## tetragonal thorium magnesium hydride (Th₂MgH₆) (I4/mmm, no. 139)
r2SCAN+rVV10 results
shear modulus: 27 GPa
Young's modulus: 72 GPa

## orthorhombic Li₃BeO(PO₄) (Pna2₁, no. 33)
DFT-HSE06 results
calculated least direct gap: 7.64 eV
density: 2.61 g/cm³

## hexagonal rubidium yttrium selenide (RbYSe₂) (P6₃/mmc, no. 194)
DFT-HSE06 results
calculated least direct gap: 3.27 eV

## monoclinic silver zinc iron oxide (Ag₅Zn₂Fe₃O₁₀) (C2, no. 5)
DFT-r2SCAN results
remark: the magnetic order is undecided
largest atomic moment: 3.80 μB
magnetisation: 0.14 T
size of the spin polarisation at Fermi level: 56 %
lead of parallel spins over the best other order: -39 meV per magnetic atom

## cubic CsPbBr3 (Pm-3m)
DFT-HSE06 results
calculated band gap: 2.1 eV

## Sr2FeTiO6 (R-3m)
r2SCAN+U results
density: 5.30 g/cm³
energy above competing phases: 28 meV/atom

## MnFe7C (I-4m2)
DFT-r2SCAN results
largest atomic moment: 3.43 μB
magnetisation: 2.36 T
size of the spin polarisation at Fermi level: 36 %
lead of parallel spins over the best other order: 30 meV per magnetic atom

## rhombohedral MgSiF₆ (magnesium silicofluoride) (R3̄, no. 148)
DFT-HSE06 results
calculated least direct gap: 10.11 eV
density: 2.89 g/cm³
energy above competing phases: -41 meV/atom

## tetragonal Th₂Mn₃C₂As₂ (I4/mmm, no. 139)
DFT-r2SCAN results
calculated band gap: 0.0 eV

## monoclinic sodium uranium fluoride (Na₂UF₆) (P2₁/c, no. 14)
r2SCAN+U results
remark: the magnetic order is undecided
magnetic moment: 0.2 μB per atom

## triclinic lutetium silver gold oxide (LuAgAu₂O₄) (P1̄, no. 2)
DFT-HSE06 results
calculated band gap: 1.9 eV

## cubic Rb₂GeBr₆ (Fm3̄m, no. 225)
HSEsol results
volume: 32 Å³ per atom

## tetragonal Zr₆Co₂Cu intermetallic (I4/mcm, no. 140)
DFT-r2SCAN results
remark: the magnetic order is undecided
largest atomic moment: 0.58 μB
magnetisation: 0.00 T
size of the spin polarisation at Fermi level: 0.0 %
lead of parallel spins over the best other order: -2 meV per magnetic atom

## orthorhombic CeMg₇NiIn intermetallic (Immm, no. 71)
DFT-r2SCAN results
magnetic moment: 0.1 μB per atom

## Cs2CdF4 (I4/mmm)
DFT-HSE06 results
calculated least direct gap: 7.12 eV

## monoclinic scandium osmium oxide (ScOs₂O₆) (C2/m, no. 12)
DFT-r2SCAN results
volume: 11 Å³ per atom